Computed values

Calculations on orthorhombic ZrIBr (No. 58) (temperature: 900, bands: hse06, carriers: holes, doping: 19) with AMSET without the carriers' screening of phonons (r²SCAN's bands fitted to HSE06's, with spin-orbit coupling) yield a thermoelectric power from AMSET for 10¹⁹ holes/cm³ at 900 K of 452 μV K⁻¹, a p-type PF_max (AMSET, 900 K) of 41.3 μW/(cm K²), a doping-optimised p-type AMSET power factor along the most favourable axis at 900 K of 64.7 μW/(cm K²), a best-to-worst-axis S²σ ratio at 900 K from AMSET, at the hole concentration that maximises the best-axis S²σ of 117.0 and a figure of merit zT at 900 K and optimal hole doping, using an assumed value of κl of 2.37.
With AMSET without the carriers' screening of phonons (r²SCAN's bands fitted to HSE06's, with spin-orbit coupling), we obtain for tetragonal MgAg2GeTe4 (No. 82) (temperature: 900, bands: hse06, carriers: holes, doping: 19) a thermoelectric power from AMSET for 10¹⁹ holes/cm³ at 900 K of 434 μV K⁻¹.
Calculations on TlCu3S2 (P-3m1) (temperature: 900, bands: hse06, carriers: holes, doping: 19) with AMSET without the carriers' screening of phonons (r²SCAN's bands fitted to HSE06's, with spin-orbit coupling) yield a thermoelectric power from AMSET for 10¹⁹ holes/cm³ at 900 K of 557 μV K⁻¹, a p-type PF_max (AMSET, 900 K) of 10.0 μW/(cm K²), a doping-optimised p-type AMSET power factor along the most favourable axis at 900 K of 13.7 μW/(cm K²), a best-to-worst-axis S²σ ratio at 900 K from AMSET, at the hole concentration that maximises the best-axis S²σ of 5.2 and a figure of merit zT at 900 K and optimal hole doping, using an assumed value of κl of 0.67.
Calculations on Mg7Si2Bi2 (R-3m) (temperature: 900, bands: hse06, carriers: holes, doping: 19) with AMSET without the carriers' screening of phonons (r²SCAN's bands fitted to HSE06's, with spin-orbit coupling) yield a thermoelectric power from AMSET for 10¹⁹ holes/cm³ at 900 K of -120 μV K⁻¹, a p-type PF_max (AMSET, 900 K) of 10.9 μW/(cm K²), a doping-optimised p-type AMSET power factor along the most favourable axis at 900 K of 13.2 μW/(cm K²), a best-to-worst-axis S²σ ratio at 900 K from AMSET, at the hole concentration that maximises the best-axis S²σ of 2.1 and a figure of merit zT at 900 K and optimal hole doping, using an assumed value of κl of 0.30.
Calculations on tetragonal CuAgB2Se4 (No. 82) (temperature: 900, bands: hse06, carriers: holes, doping: 19) with AMSET without the carriers' screening of phonons (r²SCAN's bands fitted to HSE06's, with spin-orbit coupling) yield a thermoelectric power from AMSET for 10¹⁹ holes/cm³ at 900 K of 573 μV K⁻¹, a p-type PF_max (AMSET, 900 K) of 40.4 μW/(cm K²), a doping-optimised p-type AMSET power factor along the most favourable axis at 900 K of 48.9 μW/(cm K²), a best-to-worst-axis S²σ ratio at 900 K from AMSET, at the hole concentration that maximises the best-axis S²σ of 2.1 and a figure of merit zT at 900 K and optimal hole doping, using an assumed value of κl of 1.72.
Calculations on orthorhombic SnAs2 (No. 55) (temperature: 900, bands: hse06, carriers: holes, doping: 19) with AMSET without the carriers' screening of phonons (r²SCAN's bands fitted to HSE06's, with spin-orbit coupling) yield a thermoelectric power from AMSET for 10¹⁹ holes/cm³ at 900 K of 488 μV K⁻¹, a p-type PF_max (AMSET, 900 K) of 33.2 μW/(cm K²), a doping-optimised p-type AMSET power factor along the most favourable axis at 900 K of 84.0 μW/(cm K²), a best-to-worst-axis S²σ ratio at 900 K from AMSET, at the hole concentration that maximises the best-axis S²σ of 12.3 and a figure of merit zT at 900 K and optimal hole doping, using an assumed value of κl of 1.69.
With AMSET without the carriers' screening of phonons (r²SCAN's bands fitted to HSE06's, with spin-orbit coupling), we obtain for Li3Ti4Ir4CuSi4 (P-43m) (temperature: 900, bands: hse06, carriers: holes, doping: 19) a thermoelectric power from AMSET for 10¹⁹ holes/cm³ at 900 K of 504 μV K⁻¹, a p-type PF_max (AMSET, 900 K) of 23.3 μW/(cm K²), a doping-optimised p-type AMSET power factor along the most favourable axis at 900 K of 23.3 μW/(cm K²), a best-to-worst-axis S²σ ratio at 900 K from AMSET, at the hole concentration that maximises the best-axis S²σ of 1.0 and a figure of merit zT at 900 K and optimal hole doping, using an assumed value of κl of 1.02.
With AMSET without the carriers' screening of phonons (r²SCAN's bands fitted to HSE06's, with spin-orbit coupling), we obtain for monoclinic Si2TeS (No. 9) (temperature: 900, bands: hse06, carriers: holes, doping: 19) a thermoelectric power from AMSET for 10¹⁹ holes/cm³ at 900 K of 465 μV K⁻¹, a p-type PF_max (AMSET, 900 K) of 12.4 μW/(cm K²), a doping-optimised p-type AMSET power factor along the most favourable axis at 900 K of 28.7 μW/(cm K²), a best-to-worst-axis S²σ ratio at 900 K from AMSET, at the hole concentration that maximises the best-axis S²σ of 12.4 and a figure of merit zT at 900 K and optimal hole doping, using an assumed value of κl of 0.74.